Computed values

crystal  space group  method  atomic volume [A^3/atom]
Nb5Ti  C2/m  HSE  17.7